Simulation summary

rev-vdW-DF2 gives the reaction CoCl2* → CoCl* + Cl* on Co(0001) (remark: it probably has a faster way to split) a breaking Co-Cl bond distance at the TS of 2.83 Å, an imaginary frequency of the transition state (magnitude, rigid slab) of 79 cm⁻¹, a transition-state net Bader charge of the adsorbate of -0.66 e and a ZPE correction to E_a,fwd of -0.02 eV.